compound & case & functional & result \\
\hline
the first transition state in the aqueous cleavage of the Si-Si bond of SiHF2-SiH3 (a cluster model of silicon) by water (helped by H3PO4) & 3 further explicit waters, etchant at 1 mol/L, associative path; at this point: Si-O forms and H transfer & ωB97M-V/SMD//B3LYP-D4 & Si-Si Wiberg bond order (bond to the leaving group) 0.93; intrinsic atomic orbital charge on the central Si 1.30 e; intrinsic atomic orbital charge on the leaving Si 0.32 e; Si-O Wiberg bond order (forming bond) 0.38 \\
second transition state of Si-Si bond rupture in SiH2(SiH3)-SiH3, modelling silicon, by HF(aq) & 2 further explicit waters, etchant at 1 mol/L, associative path; at this point: Si-Si breaks and H transfer & ωB97M-V/SMD//B3LYP-D4 & Si-Si Wiberg bond order (bond to the leaving group) 0.58; intrinsic atomic orbital charge on the central Si 0.67 e; intrinsic atomic orbital charge on the leaving Si -0.02 e \\